## CrAg2CsCl8 (space group P-1)
r2SCAN+U+rVV10 results
avg. Bader charge (Cs): 0.89 e
avg. Bader charge (Ag): 0.84 e
avg. Bader charge (Cr): 1.66 e
avg. Bader charge (Cl): -0.53 e

## In7Ga4 (space group P-6m2)
r²SCAN results
reflectance at a wavelength of 450 nm: 85 %
reflectance at a wavelength of 550 nm: 86 %
reflectance at a wavelength of 633 nm: 86 %
reflectance at a wavelength of 650 nm: 86 %

## Cr4Y2Ge3C3 (space group C2/c)
r²SCAN results
ρ × λ (worst axis): 166 ×10⁻¹⁶ Ω m²

## Au3FeSc4 (space group P4/mmm)
r²SCAN results
ρ × λ (worst axis): 17.3 ×10⁻¹⁶ Ω m²
transport spin polarization: 28 %

## NdCoSi2 (space group Cmcm)
r²SCAN results
5d-projected electron count per Nd site in the occupied bands: 2.4
occupied Nd 5d band center relative to the Fermi level: -2.71 eV
3d-projected electron count per Co site in the occupied bands: 8.0
occupied Co 3d band center relative to the Fermi level: -1.58 eV
3p-projected electron count per Si site in the occupied bands: 2.8
occupied Si 3p band center relative to the Fermi level: -3.22 eV

## NiZr6Sb2 (space group P-62m)
r²SCAN results
Sb quadrupolar coupling constant CQ (absolute value): 22.4 MHz
Sb NQR frequency ν_NQR (highest line): 6.71 MHz

## InAu4Y2Ca (space group R-3m)
r²SCAN results
ratio of absorption cross-section to particle volume for a small sphere suspended in water at wavelengths of 400 to 700 nm: 24 μm²/μm³
ratio of absorption cross-section to particle volume for a small sphere suspended in water at wavelengths of 700 to 1350 nm: 4.6 μm²/μm³

## CuPd2La (space group Pnma)
r²SCAN results
Drude plasma frequency: 2.77 eV
r.m.s. Fermi speed: 4.08 ×10⁵ m/s
product of electrical resistivity ρ and carrier mean free path λ: 27.8 ×10⁻¹⁶ Ω m²
smallest principal plasma frequency: 2.43 eV
largest principal plasma frequency: 3.14 eV
ρ0λ along the best axis: 22.1 ×10⁻¹⁶ Ω m²